Calculated properties

## ordered Hf0.5Zr0.5CuGa (space group P-6m2)
DFT (r2SCAN) results
ε2^inter(3 eV): 11
ε2^inter(5 eV): 12

## AcThTe6 (space group Amm2)
r2SCAN+rVV10 results
ε2^inter(0.5 eV): 27
ε2^inter(0.75 eV): 7.6
ε2^inter(1 eV): 7.5
ε2^inter(1.25 eV): 4.2
ε2^inter(1.5 eV): 3.3
ε2^inter(2 eV): 3.4

## TiSbSe4 (space group C2/m)
r2SCAN+rVV10 results
ε2^inter(0.5 eV): 1.5
ε2^inter(0.75 eV): 4.5
ε2^inter(1 eV): 13
ε2^inter(1.25 eV): 16
ε2^inter(1.5 eV): 9.4
ε2^inter(2 eV): 7.8

## SrGaSn (space group P-6m2)
DFT (r2SCAN) results
ε2^inter(0.5 eV): 1.2
ε2^inter(0.75 eV): 25
ε2^inter(1 eV): 15
ε2^inter(1.25 eV): 9.3
ε2^inter(1.5 eV): 9.9
ε2^inter(2 eV): 12

## Pd8TeSe2 (space group C2/m)
DFT (r2SCAN) results
ε2^inter(0.5 eV): 57
ε2^inter(0.75 eV): 44
ε2^inter(1 eV): 37
ε2^inter(1.25 eV): 34
ε2^inter(1.5 eV): 25
ε2^inter(2 eV): 17

## Y6Mg23Sb (space group Fm-3m)
DFT (r2SCAN) results
ε2^inter(3 eV): 8.8
ε2^inter(5 eV): 2.8

## Sc2MnPd (space group P4/mmm)
DFT (r2SCAN) results
ε2^inter(3 eV): 7.2
ε2^inter(5 eV): 8.7

## Ho5Ge3C (space group P63/mcm)
DFT (r2SCAN) results
ε2^inter(0.5 eV): 24
ε2^inter(0.75 eV): 16
ε2^inter(1 eV): 24
ε2^inter(1.25 eV): 28
ε2^inter(1.5 eV): 17
ε2^inter(2 eV): 13

## AuBiAs2 (space group C2/m)
DFT (r2SCAN) results
ε2^inter(0.5 eV): 36
ε2^inter(0.75 eV): 31
ε2^inter(1 eV): 33
ε2^inter(1.25 eV): 30
ε2^inter(1.5 eV): 24
ε2^inter(2 eV): 18

## YTiIr2Al (space group I-4m2)
DFT (r2SCAN) results
ε2^inter(3 eV): 15
ε2^inter(5 eV): 9.9

## Ca3Au2In9 (space group Immm)
DFT (r2SCAN) results
ε2^inter(0.5 eV): 65
ε2^inter(0.75 eV): 63
ε2^inter(1 eV): 51
ε2^inter(1.25 eV): 38
ε2^inter(1.5 eV): 37
ε2^inter(2 eV): 26

## YRuGa5 (space group P4/mmm)
DFT (r2SCAN) results
ε2^inter(0.5 eV): 54
ε2^inter(0.75 eV): 34
ε2^inter(1 eV): 21
ε2^inter(1.25 eV): 25
ε2^inter(1.5 eV): 26
ε2^inter(2 eV): 17